Calculated properties

* MoP2(010) surface in Cmc21, 16.7 Å slab: DFT (PBE) work function φ 4.9 eV